DFT results

r2SCAN gives Sc3RuPd2Ge3 (space group Amm2) a ħω_p of 3.53 eV, a root-mean-square Fermi velocity of 4.23 ×10⁵ m/s, a λ × ρ_0 of 17.9 ×10⁻¹⁶ Ω m², a ħω_p,min of 1.79 eV, a max. plasma freq. of 5.14 eV and a ρλ along the most favorable axis of 9.45 ×10⁻¹⁶ Ω m².

r2SCAN predicts that cubic GeP2 (space group Pa-3, no. 205) has a ħω_p of 4.75 eV, a root-mean-square Fermi velocity of 8.42 ×10⁵ m/s and a λ × ρ_0 of 18.9 ×10⁻¹⁶ Ω m².